According to r2SCAN+rVV10, Cs3Th2PuSe6 (space group C2/m) has a calculated band-gap energy (incl. SOC) of 0.00 eV.
According to DFT (r2SCAN), Y2Ag4Zn3 (space group Fmmm, #69) has a V/N of 19 Å3/atom.